Simulation summary

Formula, Symmetry, Theory, Remark, Result
BeZn3S3Se, No. 156, PET-OMat-S (machine-learned potential), -, bulk modulus K 68 GPa
HfTaC, P3m1, SevenNet-l3i5 (machine-learned potential), doubtful: the cell is unstable against strain in DFT, VRH shear modulus G 79.12 GPa; E_VRH 209.5 GPa; elastic stiffness constant C11 322.9 GPa; elastic stiffness constant C12 129.2 GPa; elastic stiffness constant C13 139.9 GPa; elastic stiffness constant C33 319.6 GPa